DFT results

NaBaB5O9 in P21/c by DFT (r2SCAN) → energy separation between the two highest valence bands 0.00 eV
spinel magnesium indium sulfide by DFT (r2SCAN) → energy separation between the two highest valence bands 0.00 eV
monoclinic carbon tetrachloride in P21/c by r2SCAN+rVV10 → energy separation between the two highest valence bands 0.00 eV
RbK(N3)2 in I422 by DFT (r2SCAN) → energy separation between the two highest valence bands 0.22 eV
rhombohedral YBiB2O6 in R-3 by DFT (r2SCAN) → energy separation between the two highest valence bands 0.78 eV
monoclinic W2LuCsO8 in P2/c by DFT (r2SCAN) → energy separation between the two highest valence bands 0.00 eV
tetragonal PdRbPSe4 in I4/mcm by r2SCAN+rVV10 → energy separation between the two highest valence bands 0.22 eV
orthorhombic copper(I) sulfate in Fddd by r2SCAN+rVV10 → energy separation between the two highest valence bands 0.00 eV
monoclinic TaAc2NaO6 in P21/c by DFT (r2SCAN) → energy separation between the two highest valence bands 0.00 eV
La2AsH3 in C2/m by DFT (r2SCAN) → energy separation between the two highest valence bands 0.08 eV
trigonal sulfur in P3121 by r2SCAN+rVV10 → energy separation between the two highest valence bands 0.93 eV
Pb2IBrF2 in P4mm by r2SCAN+rVV10 → energy separation between the two highest valence bands 0.39 eV